{"formula": "Sr3Ta2TiO9", "sg": "P-3m1", "case": "neutral O vacancy (next to 1 Ta and 1 Ti), 30-atom cell", "xc": "TM", "DOS within ~0.4 eV of EF [states/eV per atom]": 0.306}
{"formula": "TaSnPt2Se8", "sg": "Pm", "case": "sheet, 1 layer", "xc": "rVV10", "DOS within ~0.2 eV of EF [states/eV per atom]": 0.285}
{"formula": "Co3 Ga2 Ge1 Sn1", "sg": "C2/c, no. 15", "xc": "PET-OMat-S (machine-learned potential)", "average volume per atom [Å^3/atom]": 14.4}
{"formula": "Bi4 Pb7 Se13", "sg": "P-1, no. 2", "case": "neutral selenium vacancy (VSe) (site 7 of 7), 48-atom cell", "xc": "DD-r2SCANH", "calculated maximum bandgap in the neighbourhood of the Fermi energy [eV]": 0.617, "calculated energy gap between occupied and unoccupied states [eV]": 0.617, "experimental value": "undoped Bi4 Pb7 Se13 (monoclinic, C2/m): band gap = 0.29 eV"}
{"formula": "In2 S1 Te1", "case": "2D form", "xc": "sX-LDA", "calculated maximum bandgap in the neighbourhood of the Fermi energy [eV]": 1.274, "calculated energy gap between occupied and unoccupied states [eV]": 1.274}
{"formula": "Ga1 La1 N1 Pt1", "sg": "P4/nmm, no. 129", "xc": "DFT (r2SCAN)", "lattice constant a [Å]": 3.973, "lattice parameter c [Å]": 8.944}
{"formula": "CoNi2", "sg": "P-3m1", "case": "(0001) surface, 18.0 Å film", "xc": "DFT-PBEsol", "workfunction [eV]": 5.03}
{"formula": "Mo1 Nb1 W4", "sg": "Amm2, no. 38", "xc": "hybrid DFT (HSE06)", "DOS within ~0.2 eV of EF [states/eV per atom]": 0.334}
{"formula": "Cu2 Hf1 Se4 Tl2(0 1 0) surface", "sg": "C2/m, no. 12", "case": "5.8 Å film", "xc": "DFT (r2SCAN)", "surface energy γ [J/m2]": 0.44}
{"formula": "Cd3 S3 Te1 Zn1", "sg": "P3m1, no. 156", "xc": "DFT-PBEsol", "remark": "without LO-TO splitting", "top zone-centre optical mode [1/cm]": 315}
{"formula": "TaNbMo10", "sg": "C2/m", "xc": "DFT (r2SCAN)", "average volume per atom [Å^3/atom]": 16.0}
{"formula": "Ba1 Ca3 Sr2", "sg": "P4/mmm, no. 123", "xc": "DFT-PBEsol", "calculated energy gap [eV]": 0.00}
{"formula": "As1 Ni5 Zr1", "sg": "P4/mmm, no. 123", "case": "neutral nickel vacancy (VNi) (12-fold site), 28-atom cell", "xc": "DFT (r2SCAN)", "average outward displacement of the defect's nearest neighbors [Å]": -0.001, "maximum host-atom displacement [Å]": 0.069}
{"formula": "gamma-BeCu", "xc": "DFT (r2SCAN)", "lattice constant a [Å]": 2.674, "experimental value": "a = 2.7 Å (γ, CsCl type, equilibrium precipitate in Cu-Be alloy)"}
{"formula": "La2SnI2", "sg": "P-3m1", "case": "sheet, 2 layers", "xc": "r2SCAN+D3(BJ)", "cleaving energy [J/m2]": 0.20}
{"formula": "Cl5 Cs2 I1 Sn2", "sg": "Amm2, no. 38", "case": "substitutional tellurium impurity at the chlorine site (TeCl) (site 1 of 3), 1 in 20", "xc": "hybrid DFT (HSE06)", "calculated energy gap between occupied and unoccupied states [eV]": 0.000}